Calculated properties

Crystal; Symmetry; Method; Bulk modulus [GPa]
V3Mo3Ge2; R32; PBEsol; 233
Zr2Sn; P63/mmc, #194; PBEsol; 117
TaAl; P21/m, #11; PET-OMAD-S (machine-learned potential); 154
CsYIn2Br5Cl; P1, #1; HSE06; 11
V2Ru; P-3m1, #164; MACE-MPA-0 (machine-learned potential); 246
VPd; P2/m, #10; PBEsol; 223
In5NP4; I-4, #82; PBEsol; 76
V3Nb; P4/mmm; SevenNet-l3i5 (machine-learned potential); 180